compound  case  theory  remark  result
dipolar dissociation (DD) channel e⁻ + ZnBrI → Br⁻ + [ZnI]⁺ + e⁻ (gas phase)  -  r²SCAN-D4//ωB97X-D3(BJ)  not checked against measurements  thermodynamic threshold (T = 0 K) 8.96 eV
adsorbate-free Si(001)-(2x1)  band of the bend of SiH bonded to C and two Si (mixed with the skeletal bend at C bonded to four Si; antisymmetric Si-C stretch of C bonded to four Si; the lower in wavenumber of 2 such; 2 modes per cell) at the reacting site after the step SiH2Cl2(g) → SiHCl2* + H* (at the two atoms of one dimer (bare Si and bare C)), simulation cell of 2.4 nm²  rev-vdW-DF2  the product may have lower forms; less sure, as it couples to atoms that were held  harmonic band position averaged over modes with intensities as weights 610 cm-1
beta-Si3N4  Ge_Si-C_N complex, defect charge -1, C1 point symmetry  r2SCAN  -  average distance between the defect C atom and 2 neighboring Si atoms 1.728 Å; net integrated spin magnetization 0 Bohr magnetons
second intermediate in the aqueous cleavage of the Si-O bond of SiF3-OSiH3 (a cluster model of SiO2) by HF2⁻ with NH4⁺  3 further explicit waters, etchant at 1 mol/L, its parts already together, associative path; at this point: adduct  ωB97M-V/SMD//B3LYP-D4  -  Wiberg bond order (WBO) of the silicon–oxygen bond to the leaving group 0.40; IAO net charge q(Si) of the central atom 2.00 e; IAO charge on the leaving O -0.85 e